DFT results

1. Ruddlesden-Popper Ba2SnO4, Sn 3d5/2 level: HSE06 binding energy with respect to the top of the valence band 480.77 eV
2. Cu2MnSiS4 in Pmn21, at 300 K: r2SCAN lattice contribution to the thermal conductivity 4.5 W/m-K, κ_lat without phonon-isotope scattering 4.6 W/m-K, lattice thermal conductivity including grain-boundary scattering (100 nm grains) 2.1 W/m-K, phonon thermal diffusivity Dph 2.3 mm²/s, volumetric specific heat at constant volume 1.98 MJ/(m³ K), heat-capacity-weighted anharmonic phonon linewidth as a percentage of frequency 2.6
3. orthorhombic Cd2ZnO3 in Imm2, temp. 300 K: r2SCAN a-axis lattice thermal conductivity of a single 100 nm grain 8.8 W/m-K, b-axis κph within one 100 nm crystallite 5.7 W/m-K, lattice thermal conductivity κL of an individual 100 nm crystallite along the c axis 6.3 W/m-K
4. cubic CaMgNi4 in F-43m: r2SCAN vibrational Helmholtz energy A_vib at 50 K 35 meV atom⁻¹, vibrational Helmholtz energy A_vib at 100 K 32 meV atom⁻¹, vibrational Helmholtz energy A_vib at 200 K 17 meV atom⁻¹, vibrational Helmholtz energy A_vib at 298 K -9 meV atom⁻¹, vibrational Helmholtz energy A_vib at 600 K -131 meV atom⁻¹, vibrational Helmholtz energy A_vib at 1000 K -351 meV atom⁻¹